- gas-phase reaction of Pt(CH3)2(cod) and GeH4 yielding PtH(CH3)(cod) and GeH3CH3, cod: 1,5-cyclooctadiene: ωB97X-D3(BJ) transition-state entropy at 298 K and 1 bar (relative to the separated reactants, singlet path, step 1 of 2) -167.9 J/(mol K), zero-point contribution to the transition-state enthalpy (relative to the separated reactants, singlet path, step 1 of 2) 9.8 kJ/mol
- Rh(acac)(COD) + BCl3 → Rh(COD)Cl + BCl2OC(CH3)(CHC(CH3)(O)) (gas phase), acac: acetylacetonate, cod: 1,5-cyclooctadiene: ωB97X-D3(BJ) transition-state entropy at 298 K and 1 bar (relative to the separated reactants, singlet path, step 2 of 2) -179.9 J/(mol K), zero-point contribution to the transition-state enthalpy (relative to the separated reactants, singlet path, step 2 of 2) 2.8 kJ/mol
- the gas-phase oxidative addition Ir(Me-amd)(CO) + CH4 → IrH(Me-amd)(CH3)(CO), Me-amd: N,N'-dimethylacetamidinate: ωB97X-D3(BJ) transition-state entropy at 298 K and 1 bar (relative to the separated reactants, singlet path, step 2 of 2) -145.2 J/(mol K), zero-point contribution to the transition-state enthalpy (relative to the separated reactants, singlet path, step 2 of 2) -1.2 kJ/mol